We ran r²SCAN on a (11-20)-oriented surface of Ba2N (R-3m) (t_film = 7.8 Å) and found that its density of states within about 0.2 eV of the Fermi energy is 0.449 states/eV per atom.
When a film, in (001) orientation, of VNi2 (~8 Å thick, outermost Ni replaced by Ag) is calculated with PBE, the density of states within about 0.2 eV of the Fermi energy is 0.859 states/eV per atom.
We ran PBEsol on a (110)-oriented surface of ordered Cs0.5Rb0.5 (Pm-3m) (t_film = 20.3 Å) (remark: doubtful) and found that its density of states within about 0.2 eV of the Fermi energy is 1.014 states/eV per atom.
We ran r²SCAN on SbVO4 (I-4m2) (remark: not the ground state) and found that its density of states within about 0.2 eV of the Fermi energy is 0.109 states/eV per atom, its spin polarization near EF is 99.40 % and its highest spin magnetic moment among all atomic sites is 1.532 μB.
When a (110)-oriented surface of Ni3Sn2Sb2 (C2/m) (t_film = 11.3 Å) is calculated with PBE, the density of states within about 0.2 eV of the Fermi energy is 0.357 states/eV per atom.
When a (100)-oriented surface of VCoCu (I4mm) (t_film = 7.5 Å) is calculated with PBE, the density of states within about 0.2 eV of the Fermi energy is 1.060 states/eV per atom, the spin polarization near EF is -8.26 % and the highest spin magnetic moment among all atomic sites is 1.226 μB.
When a (101)-oriented surface of NbS2 (P4_2/mnm) (t_film = 8.7 Å) is calculated with AM05 (remark: doubtful), the density of states within about 0.2 eV of the Fermi energy is 0.357 states/eV per atom.
When an ultrathin sheet of MoTe2 (P2_1/m) (1L nanosheet) is calculated with r²SCAN+rVV10, the density of states within about 0.2 eV of the Fermi energy is 0.228 states/eV per atom.
We ran LDA on a (010)-oriented surface of TaNb2CN2 (Imm2) (t_film = 8.8 Å) and found that its density of states within about 0.2 eV of the Fermi energy is 0.439 states/eV per atom.
We ran PBEsol on HfNbCN (R3m) and found that its density of states within about 0.2 eV of the Fermi energy is 0.325 states/eV per atom and its average vF is 6.775 10⁵ m/s.
We ran PBEsol on a (100)-oriented surface of LiMnAs (P4/nmm) (t_film = 7.6 Å) (remark: not the ground state) and found that its density of states within about 0.2 eV of the Fermi energy is 0.567 states/eV per atom, its spin polarization near EF is -12.72 % and its highest spin magnetic moment among all atomic sites is 2.942 μB.
When a (100)-oriented surface of LaGeSi (I-4m2) (t_film = 6.4 Å) is calculated with r²SCAN, the density of states within about 0.2 eV of the Fermi energy is 0.517 states/eV per atom.